Calculated properties

Within r²SCAN+rVV10, Al₂IrO₆ [P4₂/mnm] is found to have an average volume per atom of 9 Å3/atom.